Simulation summary

Task: estimate the HISS result for a cobalt substitutional on hafnium (Co(Hf)) in monoclinic hafnium oxide [P2_1/c] (M_tot = 3 μ_B at q = +2, M_tot = 2 μ_B at q = +1, metastable state at q = +2) (remark: the same atoms are lower as another defect; the spin is unsure; from an extrapolated curve; such values missed their lab check).
Answer: Franck–Condon relaxation energy in charge state +2 after a vertical transition from charge state +1 1.30 eV and S (q = +2, from the q = +1 geometry) 42

Task: estimate the r2SCAN result for a beryllium substitutional on silicon (Be(Si)) in quartz (silica) [P3_221] (total magnetic moment 0 μB for q = 0 and 1 μB for q = -1) (remark: the spin is unsure; a lower electronic state was found; such values missed their lab check).
Answer: Franck–Condon relaxation energy in charge state 0 after a vertical transition from charge state -1 0.75 eV and Franck–Condon relaxation energy in charge state -1 after a vertical transition from charge state 0 4.61 eV